3C-silicon carbide (space group F$\bar{4}$3m), Mn at the Si position, 3C polytype, charge -1, spin 2, about Cs symmetry, nucleus: Si with 4 C at 1.82 to 1.89 Å, 3.11 Å from the atom with the most spin, mean of 2 alike
functional: r2SCAN on HSE06 geometries
net spin on the atom (in its Voronoi cell): 0.027 electrons

monoclinic HfO2 (space group P21/c), Si on Hf's site next to Si on Hf's site, charge -1, spin 1/2, about C1 symmetry, nucleus: Hf with 7 O at 2.04 to 2.23 Å, 3.46 Å from the atom with the most spin
functional: r2SCAN on HSE06 geometries
remark: this charge is never the stable one
net spin on the atom (in its Voronoi cell): 0.008 electrons